Calculations on the (11-20) surface of TlCdCrCl6 [P312] (9.7 Å film) with HSE06 yield a theoretical band gap of 3.02 eV.
With HSE06, we obtain for the monoclinic O₃PTl (001) surface [P2₁/c] (12.1 Å slab) a theoretical band gap of 5.22 eV.
Calculations on cubic InNbRu₂ [Fm-3m] with HSE06 yield a theoretical band gap of 0.23 eV.
Calculations on cubic Ba₄O₃ [P-43m] with GW (G₀W₀@HSE06) yield a theoretical band gap of 0.56 eV.